Formula	Case	Functional	Remark	Result
an O vacancy near the interface of SiO2 on Si3N4 (model 2)	0.6 Å into the amorphous SiO2 from interface 1, at a site bonded to 2 Si	HSE06	one site in one model	net spin moment, q = -2 0.00 μB; shortest Si···Si separation across the vacancy, charge state -2 2.79 angstrom
added lanthanum atom in amorphous SiOₓ at x = 1.75	charge +2, Fermi level at mid-gap, mean over cells' lowest sites	r2SCAN+rVV10 on r2SCAN geometries	not checked against measurements; the glass is a bond-switching model	E_sol vs. bulk La 0.45 eV; insertion energy relative to an isolated La atom -3.77 eV